DFT results

Formula	Symmetry	Theory	Density of states within about 0.2 eV of the Fermi energy [states/eV per atom]
strontium magnesium germanide (SrMg4Ge3)	P4/mmm	LAK	0.083